crystal & space group & case & functional & strong-absorption edge at α = 10 × 10⁴ cm⁻¹ [eV] & Im(ñ) at 589 nm & Im(ñ) at 193 nm \\
\hline
SiCl4 & I-43m & at 1 GPa & DD-r2SCANH & 10.35 & 0.000 & 0.000 \\